{"formula": "amorphous InGaZnO4 of low density (5.53 g/cm³)", "case": "Zn atom (with a share of the trapped electrons; neighbours O at 1.99, 2.02 and 2.15 Å; nearest metal Ga at 2.44 Å; 2.67 Å from the defect) at an O vacancy holding one H (charge -1; as H on metal; the missing O was bonded to 2 In and 1 Zn; nearest metals In at 2.0 Å, In at 2.1 Å, Zn at 2.7 Å, Zn at 3.5 Å and In at 3.6 Å)", "xc": "LAK on r²SCAN geometries", "remark": "such values missed their lab check; a learned potential made the glass; it may ionize in a larger cell; metals trap two of the electrons, and in HSE06 such forms are almost never as stable as charge +1", "C_Q (e²qQ/h) of ⁶⁷Zn [MHz]": 38.6, "asymmetry parameter η of the electric field gradient tensor": 0.14}